{"compound": "Co2 Ni2 Pt1", "space_group": "C2/m, no. 12", "method": "DFT-r2SCAN", "average volume per atom [Å³/atom]": 11.7}
{"compound": "Pb1 Rh2 Sn3", "space_group": "Fmm2, no. 42", "method": "DFT-HSE06", "average volume per atom [Å³/atom]": 20.0}
{"compound": "Pb4 S1 Se2 Te1", "space_group": "P4/mmm, no. 123", "method": "DFT-r2SCAN", "average volume per atom [Å³/atom]": 30.2}
{"compound": "Hg1 Mg1 Te2", "space_group": "P-4m2, no. 115", "system": "+0.5% equibiaxial strain in (001)", "method": "vdW-DF3-opt1", "average volume per atom [Å³/atom]": 34.4}